First-principles data

## amorphous GeSe₂ network, reaction Ge-Se + NH3 → Ge-NH2 + H-Se of one molecule with one Ge-Se bond, single typical site: bond length 2.4 Å, Ge under attack with 4 Se neighbors, departing Se with 2 Ge neighbors and a bond angle of 101°
transition-state theory on r²SCAN+rVV10 results
remark: not checked against measurements; a learned potential made the glass; may be several orders of magnitude too high; the highest of 2 saddles; a higher saddle may lie on the way; no tunnelling or back reaction
lg k at 25 °C (rate constant k in s⁻¹, reactant molecule already beside the bond): -3.1
log10 of the rate in s⁻¹, normalized per bond, at the equilibrium gas loading for 1 bar and 25 °C: -18.4

## inward migration of B at the ScSi(010) surface with Sc termination, lattice parameters c < a < b, B coverage 1.7 nm⁻², from the lowest-energy surface site to the lowest-energy site no deeper than 2.15 Å
RPBE + harmonic transition-state theory on rescaled rev-vdW-DF2 geometries and vibrations results
remark: not checked against measurements
log10 of the rate coefficient in 1/s at 200 °C: 7.1
log10 of the rate coefficient in 1/s at 300 °C: 8.0
log10 of the rate coefficient in 1/s at 400 °C: 8.6

## N penetration into W(100), N areal density 1.2 nm⁻², from the energetically preferred site in the top 2.15 Å to that 2.15–4.3 Å below the surface
r²SCAN+rVV10 + harmonic transition-state theory on rescaled rev-vdW-DF2 geometries and vibrations results
remark: the same calculation in rev-vdW-DF2 missed its lab check
log10 of the rate coefficient in 1/s at 200 °C: -3.0
log10 of the rate coefficient in 1/s at 300 °C: -0.3
log10 of the rate coefficient in 1/s at 400 °C: 1.7

## inward migration of F at the ZrSi₂(021) surface with Si termination, axis convention c < a < b, Γ_F = 9.8 nm⁻² (6 atoms per cell), only the most weakly bound adatom moves, most stable surface site → most stable site 0–2.58 Å deep
RPBE + harmonic transition-state theory on rescaled rev-vdW-DF2 geometries and vibrations results
remark: not checked against measurements; a whole plane shifted sideways, so it may depend on the slab's size; the saddle leads to a state with another adatom moved
log10 of the rate coefficient in 1/s at 200 °C: -29.9
log10 of the rate coefficient in 1/s at 300 °C: -22.5
log10 of the rate coefficient in 1/s at 400 °C: -17.3